When S substituting for B (9-fold site) in Ti3B4 in C2/m (1 in every 20 substituted) is calculated with DFT (r2SCAN), the lattice constant a is 4.473 Å, the lattice constant b is 13.76 Å, the lattice constant c is 3.049 Å, the mean distance from the doped site to its 2 nearest neighbours is 1.997 Å and the change in volume per atom is 1.291 %.

When Mg substituting for Cu in AgCuS in Cmcm (25% Mg) is calculated with DFT (PBEsol) (remark: doubtful), the lattice constant c is 8.274 Å.

We ran DFT (PBEsol) on Zn substituting for Au in NaAuGe in Imm2 (1 in 8) and found that its substitution energy is 0.4 eV.

We ran DFT (r2SCAN) on Ge substituting for P in RbZnP in P-6m2 (1 in 12) and found that its lattice constant a is 4.083 Å, its lattice constant c is 5.485 Å, its mean distance from the doped site to its 3 nearest neighbours is 2.408 Å and its change in volume per atom is 1.094 %.